Q: What does r²SCAN+rVV10, for the best-conducting or the mean polarisation give for AlHf$_3$S$_6$ (I4$_1$/amd, No. 141) (remark: above a zero of ε1 at 0.98 eV that is too damped to count)?
A: The lowest plasmon energy (best-conducting or mean polarization) is 20.30 eV.

Experiment gives ZrO2 (P21/c) a cohesive energy of 7.59 eV per atom (atomization enthalpy at 298 K, from measured heats, thermochemical cycle). Experiment gives ZrO2 (baddeleyite, P21/c) a density of 5.69 g/cm³ (specific gravity of pigment).
Task: estimate the r²SCAN result for anatase-type ZrO$_2$ (I4$_1$/amd, No. 141).
Answer: mass per unit volume 4.75 g cm⁻³, decomposition energy (negative if stable) 48 meV atom⁻¹ and cohesive energy 7.48 eV atom⁻¹

Q: What does r²SCAN give for Pb$_2$HfTiO$_6$ (P4mm, No. 99)?
A: The incompressibility is 121 GPa.

Task: estimate the r²SCAN result for Sc$_7$As$_3$Se$_6$ (P4/mmm, No. 123).
Answer: incompressibility 76 GPa

Q: What does r²SCAN, for the best-conducting or the mean polarisation give for MnPtGa (F$\bar{4}$3m, No. 216) (remark: above a zero of ε1 at 2.18 eV that is too damped to count)?
A: The lowest plasmon energy (best-conducting or mean polarization) is 14.09 eV.

Task: estimate the r²SCAN result for TaCoNiB2 (I-4m2).
Answer: incompressibility 309 GPa

Task: estimate the r²SCAN+rVV10 result for Cd$_4$SiAs$_4$ (P$\bar{4}$2$_1$c, No. 114).
Answer: formation energy per atom -0.07 eV atom⁻¹

Task: estimate the r²SCAN+rVV10 result for Ac8Sn4O3 (P4mm).
Answer: V/N 31.3 Å^3/atom